Q: What does DFT (r2SCAN) give for Hf$_{0.5}$Zr$_{0.5}$O$_2$ (polar orthorhombic, No. 29) doped with Sc and W on 12.5% and 6.25% of the cation sites respectively (stress-free, one quasi-random Hf13Zr13Sc4W2O64 cell) (remark: not checked against measurements)?
A: The mean high-frequency relative permittivity is 4.96.

Task: estimate the DFT (r2SCAN) result for t-phase (P42/nmc) Hf$_{0.5}$Zr$_{0.5}$O$_2$ with Ca dopants on 3.12% of cation sites and both compensating (1.56%) and uncompensated (1.56%) vacancies on the O sublattice (stress-free, one quasi-random Zr16Hf15CaO62 cell) (remark: not checked against measurements).
Answer: mean high-frequency relative permittivity 5.04

Q: What does DFT-LDA give for ZrO$_2$ in the tetragonal P42/nmc structure with Sc replacing 6.25% of the cations and H replacing 3.12% of the anions (stress-free, one quasi-random Zr30Sc2O62H2 cell) (remark: not checked against measurements)?
A: The mean high-frequency relative permittivity is 5.61.

Q: What does r²SCAN+rVV10 give for tetragonal P42/nmc HfO$_2$ with Ba substituting 6.25% of the cation sites and charge-compensating vacancies on 3.12% of the O sites (clamped to the polar phase's (111) plane at +2% biaxial strain, in its own lowest orientation, one quasi-random Hf30Ba2O62 cell) (remark: not checked against measurements; the tetragonal cell is distorted, and is tetragonal only on average)?
A: The mean high-frequency relative permittivity is 4.63.

Task: estimate the DFT-LDA result for Y+V co-substituted HfO$_2$ with the tetragonal P42/nmc structure (cation-site fractions: 9.38% Y, 9.38% V) (stress-free, one quasi-random Hf26Y3V3O64 cell) (remark: not checked against measurements; the cell is held, and may deform if free).
Answer: mean high-frequency relative permittivity 5.39

Task: estimate the DFT (PBEsol) result for P21/c Hf$_{0.5}$Zr$_{0.5}$O$_2$ with S substituting for 1.56% of the anions (stress-free, one quasi-random Hf16Zr16O63S cell) (remark: not checked against measurements).
Answer: mean high-frequency relative permittivity 5.27

Q: What does DFT (PBEsol) give for Ca+Nb co-substituted ZrO$_2$ with the tetragonal P42/nmc structure (cation-site fractions: 6.25% Ca, 12.5% Nb) (stress-free, one quasi-random Zr26Nb4Ca2O64 cell) (remark: not checked against measurements; the cell is held, and may deform if free)?
A: The mean high-frequency relative permittivity is 5.63.

Q: What does r²SCAN+rVV10 give for Hf$_{0.5}$Zr$_{0.5}$O$_2$ (polar orthorhombic, No. 29) doped with Ga and P on 3.12% and 3.12% of the cation sites respectively (stress-free, one quasi-random Hf15Zr15GaPO64 cell) (remark: not checked against measurements)?
A: The mean high-frequency relative permittivity is 4.80.

Task: estimate the DFT (PBEsol) result for Ge+Ce co-substituted ZrO$_2$ with the tetragonal P42/nmc structure (cation-site fractions: 6.25% Ge, 6.25% Ce) (stress-free, one quasi-random Zr28Ge2Ce2O64 cell) (remark: not checked against measurements).
Answer: mean high-frequency relative permittivity 5.71

Task: estimate the DFT (PBEsol) result for Hf$_{0.25}$Zr$_{0.75}$O$_2$:Ca (Pca2₁, 6.25% cation-site substitution, 3.12% of O sites vacant for charge balance) (stress-free, one quasi-random Zr23Hf7Ca2O62 cell) (remark: not checked against measurements).
Answer: mean high-frequency relative permittivity 5.27

Q: What does DFT (r2SCAN) give for t-Hf$_{0.5}$Zr$_{0.5}$O$_2$ (space group P42/nmc) co-doped with 3.12% Al and 3.12% Gd on cation sites plus 1.56% compensating V_O per O site (stress-free, one quasi-random Hf15Zr15AlGdO63 cell) (remark: not checked against measurements; the tetragonal cell is distorted, and is tetragonal only on average)?
A: The mean high-frequency relative permittivity is 4.80.

Q: What does r²SCAN+rVV10 give for tetragonal P42/nmc ZrO$_2$ with Al substituting 12.5% of the cation sites and charge-compensating vacancies on 3.12% of the O sites (clamped to the polar phase's (111) plane at -2% biaxial strain, in its own lowest orientation, one quasi-random Zr28Al4O62 cell) (remark: not checked against measurements; the tetragonal cell is distorted, and is tetragonal only on average)?
A: The mean high-frequency relative permittivity is 4.82.

Q: What does DFT (PBEsol) give for polar orthorhombic (Pca21) Hf0.5Zr0.5O2 with La on 6.25% of the cation sites and W on 3.12% of the cation sites (stress-free, one quasi-random Zr15Hf14La2WO64 cell) (remark: not checked against measurements)?
A: The mean high-frequency relative permittivity is 5.39.

Task: estimate the r²SCAN+rVV10 result for ZrO$_2$:Sc,W (12.5 and 6.25 cat%, respectively) in the monoclinic P21/c phase (stress-free, one quasi-random Zr26Sc4W2O64 cell) (remark: not checked against measurements).
Answer: mean high-frequency relative permittivity 4.99

Q: What does r²SCAN+rVV10 give for tetragonal (P42/nmc) Hf0.5Zr0.5O2 with Si on 6.25% of the cation sites and Ce on 6.25% of the cation sites (stress-free, one quasi-random Hf14Zr14Si2Ce2O64 cell) (remark: not checked against measurements; the tetragonal cell is distorted, and is tetragonal only on average; the cell is held, and may deform if free)?
A: The mean high-frequency relative permittivity is 4.92.

Q: What does DFT-LDA give for Hf$_{0.5}$Zr$_{0.5}$O$_2$ (polar orthorhombic, No. 29) doped with Ba and W on 6.25% and 6.25% of the cation sites respectively (stress-free, one quasi-random Hf14Zr14Ba2W2O64 cell) (remark: not checked against measurements)?
A: The mean high-frequency relative permittivity is 5.48.